Computed values

At the r2SCAN meta-GGA level, H_i in amorphous InGaZnO4 (-1 charge state, Zn–OH–In hydroxyl, d(Zn–O) = 2.04 Å, d(In–O) = 2.10 Å, d(H···O) = 1.68 Å to the next O) (remark: a learned potential made the glass; this method's wavenumbers just missed their lab check) shows a ν_O-H (harmonic) of 3139 cm^-1, a d(O–H) of 0.992 Å and a Bader charge of H of 0.62 e.